formula, symmetry, method, remark, formation energy [eV per atom]
SnGeSi7C3, Cm, vdW-DF2, doubtful: it includes the strain energy of another functional's geometry, 0.48
Rh3GeBi2, "Cmc2_1, orthorhombic", rev-vdW-DF2, doubtful: it includes the strain energy of another functional's geometry, -0.02
Cs2NaLiGe2F12, "C2, monoclinic", r²SCAN, -, -2.97
SrAu3Si2, "C2/m, monoclinic", r²SCAN, -, -0.43
In2HfSiO7, Cm, LDA, doubtful: it includes the strain energy of another functional's geometry, -2.73
SrAg2Zn2, "P4/nmm, tetragonal", BEEF-vdW, doubtful: it includes the strain energy of another functional's geometry, -0.20
Ga2GeS, "I-42d, tetragonal", GGA-PBEsol, -, -0.31
Y8GaSe4S3, "R-3m, rhombohedral", PET-OMAD-S (machine-learned potential), -, -1.85
Sc6FeSe2, "P-62m, hexagonal", PET-OMat-S (machine-learned potential), -, -0.74
NpPd2Ge2, "I4/mmm, tetragonal", LDA, -, -0.32
ScVSb, "Pnma, orthorhombic", r²SCAN, -, -0.61
TaNb7P8, Cmm2, r²SCAN+SOC, -, -1.10